hexagonal Ta₂AlC [#194], diffusion of interstitial Rh by DFT (r2SCAN) -> magnetic moment of Rh (at the transition state) 0 μB, relaxation volume (at the transition state) 13.1 Å³, shortest Rh-Al distance (at the transition state) 2.27 Å, shortest Rh-Ta distance (at the transition state) 2.54 Å
hexagonal Ti₅Si₃ [#193], Rh_Si by DFT (r2SCAN) -> magnetic moment of Rh 0 μB, relaxation volume 1.9 Å³, shortest Rh-Ti distance 2.62 Å, shortest Rh-Si distance 2.88 Å